First-principles data

With PBE, we obtain for BaZrAl4Si3Ge (Pm) a calculated band gap of 0.00 eV.

With r2SCAN, we obtain for CaZnBiF (P4/nmm, #129) a calculated band gap of 0.47 eV.